DFT results

Al2GeSiO7 [Cc], neutral O vacancy (site 3 of 7), 44-atom cell, from the pure elements by HSE → ΔE<sub>f</sub> 6.51 eV
vacancy-ordered double perovskite Rb<sub>2</sub>TeI<sub>6</sub> [P4/mnc], neutral vacancy on the rubidium sublattice (V<sub>Rb</sub>), vs. pure elements, 36 atoms/cell by PET-OMat-S (machine-learned potential) → ΔE<sub>f</sub> 3.40 eV
ordered In<sub>0.5</sub>Ga<sub>0.5</sub>As [I-42m], neutral vacancy on the gallium sublattice (V<sub>Ga</sub>) (site 2 of 2), vs. pure elements, 32 atoms/cell by PET-MAD-S 1.6 (machine-learned potential) → ΔE<sub>f</sub> 3.58 eV
Ge<sub>4</sub>SiC [I-4m2], neutral silicon-on-germanium antisite (Si<sub>Ge</sub>) (next to 2 Ge and 2 Si), vs. pure elements, 30 atoms/cell by PET-OMAD-S (machine-learned potential) → ΔE<sub>f</sub> -0.08 eV
BeHg3Zn2Te6 [Cm], neutral Zn vacancy (site 2 of 2), 36-atom cell, from the pure elements by GGA-PBEsol → ΔE<sub>f</sub> 1.65 eV
Fe<sub>3</sub>PtNi<sub>4</sub> [R-3m], neutral iron-on-platinum antisite (Fe<sub>Pt</sub>), vs. pure elements, 32 atoms/cell by N12 (remark: doubtful: it includes the strain energy of another functional's geometry) → ΔE<sub>f</sub> 0.80 eV
Ga<sub>6</sub>As<sub>5</sub>Sb [P3m1], neutral vacancy on the arsenic sublattice (V<sub>As</sub>) (site 5 of 5), vs. pure elements, 36 atoms/cell by LDA (remark: doubtful: it includes the strain energy of another functional's geometry) → ΔE<sub>f</sub> 3.20 eV
Zn<sub>7</sub>S<sub>5</sub>Se<sub>2</sub> [Imm2], neutral vacancy on the sulfur sublattice (V<sub>S</sub>) (site 3 of 3), vs. pure elements, 28 atoms/cell by r²SCAN+D3(BJ)-ATM → ΔE<sub>f</sub> 4.17 eV
Ca<sub>2</sub>Zn<sub>3</sub>Ga<sub>4</sub>Al [P-4m2], neutral calcium self-interstitial (Ca<sub>i</sub>), vs. pure elements, 30 atoms/cell by HSE (remark: doubtful: it includes the strain energy of another functional's geometry) → ΔE<sub>f</sub> 2.91 eV
Sn3Si4C3 [Cm], neutral Sn vacancy (site 1 of 3), 30-atom cell, from the pure elements by N12 (remark: doubtful: it includes the strain energy of another functional's geometry) → ΔE<sub>f</sub> -0.81 eV
Mg<sub>3</sub>Cd<sub>3</sub>S<sub>5</sub>Se [Pm], neutral vacancy on the cadmium sublattice (V<sub>Cd</sub>) (next to 3 S and 1 Se), vs. pure elements, 24 atoms/cell by PET-OMat-S (machine-learned potential) → ΔE<sub>f</sub> 3.77 eV
Nb<sub>4</sub>WSe<sub>10</sub> [Cm], neutral vacancy on the selenium sublattice (V<sub>Se</sub>) (site 6 of 10), vs. pure elements, 45 atoms/cell by rev-vdW-DF2 (remark: doubtful: it includes the strain energy of another functional's geometry) → ΔE<sub>f</sub> 2.53 eV